We ran DFT-r2SCAN on hexagonal Na4SrCS (P-6m2, No. 187) and found that its a is 4.737 Å, its lattice parameter c is 8.421 Å, its density ρ is 2.270 g/cc and its average nearest-neighbor distance is 2.704 Å.
We ran DFT-PBEsol on CrTiF5 (Immm) and found that its volume is 14 Å3/atom.
We ran DFT-PBEsol on rhombohedral Ba2LaTaO6 (R-3, No. 148) (-1.5% biaxial strain in (11-20), no Poisson relaxation) (remark: doubtful: the cells may differ in a second way, such as a distortion that only some of them made, so their differences needn't come from the stated change) and found that its calculated band-gap energy is 3.6 eV.
When tetragonal BaIr2BAs (I4mm, No. 107) (strained +5.4% in shear between [110] and [001]) is calculated with DFT (LDA), the DOS within ~0.2 eV of E_F is 0.278 states/eV per atom, the strain energy is 8.531 meV per atom and the τ_shear is 2.726 GPa.